Computed values

crystal & system & theory & remark & ⁷⁵As isotropic hfcc [MHz] & ⁷⁵As anisotropic HFCC (A∥ − A_iso)/2 [MHz] \\
\hline
AsGa & As_Ga–Sn_Ga pair, charge 0, spin 1/2, about Cs symmetry, nucleus: As with 4 Ga at 2.44 to 2.45 Å, 5.57 Å from the atom with the most spin, mean of 2 alike & r2SCAN on HSE06 geometries & the isotropic part lacks core polarization; in a test radical the isotropic part was over 25% off the all-electron value & 52.6 & 4.16 \\